Computed values

HISS run on phosphorus substituting for silicon with added hydrogen close to the interface of SiO2 with the (0001) and (000-1) faces of 4H-SiC, in the 4H-SiC, 3.2 Å away from interface 1 with SiO2, Si face (0001) (remark: one site in one model; a metastable level in HSE06; the passivant doesn't stay bonded at the defect; the same calculation in HSE06 missed its lab check) finished: +2/+1 trap level above the valence band edge of 4H-SiC = 1.70 eV